| Formula | Symmetry | Method | Remark | Magnetic moment per atom [μ_B/atom] |
|---|---|---|---|---|
| In2HfGeTe6 | P3 | DFT (r2SCAN) | - | 0.00 |
| NiHf2GeTe5 | P63/mmc | r2SCAN+rVV10 | - | 0.00 |
| Ba2Hg6ScCr3Os4O24 | R-3 | r2SCAN+rVV10 | - | 0.07 |
| Ag2CdGeTe4 | I-42m | r2SCAN+rVV10 | - | 0.00 |
| Fe2GaMoO6 | R3 | r2SCAN+U | - | 0.30 |
| Ru3Te5 | P21/c | r2SCAN+rVV10 | - | 0.00 |
| Co2MnO5(OH) | Pmn21 | DFT (r2SCAN) | - | 0.20 |
| Ba2Ge17 | Fd-3m | DFT (r2SCAN) | - | 0.00 |
| Sr3TaO5 | P21 | DFT (r2SCAN) | - | 0.00 |
| YNiCoO4 | I-4m2 | r2SCAN+U | - | 0.00 |
| MgCN2 | R-3m | r2SCANh | - | 0.00 |
| CaCuNiTe3 | Ama2 | DFT (r2SCAN) | - | 0.00 |
| Cu2RuO3 | P1 | DFT (r2SCAN) | - | 0.01 |
| Cd4Fe6Te13 | I-43m | DFT (r2SCAN) | - | 0.00 |
| CrVO(PO4) | C2/c | DFT (r2SCAN) | - | 0.00 |
| Y2VMoO6 | P21/c | hybrid DFT (HSE06) | - | 0.00 |
| Sm2Nb2O7 | Fd-3m | DFT (r2SCAN) | 4f moments left out; the magnetic order is undecided | 0.00 |
| InNb3O6 | P6322 | DFT (r2SCAN) | - | 0.00 |
| MnNb8O7 | P4/mmm | DFT (r2SCAN) | - | 0.00 |
| YFe10Ge2 | Immm | DFT (r2SCAN) | - | 1.93 |
| La2PdS5 | P21 | r2SCAN+rVV10 | - | 0.00 |
| BiTa3O9 | P21/m | hybrid DFT (HSE06) | - | 0.00 |
| C15 ScIr2 | Fd-3m | DFT (r2SCAN) | - | 0.00 |
| PbTiO4 | P2/c | r2SCAN+rVV10 | - | 0.00 |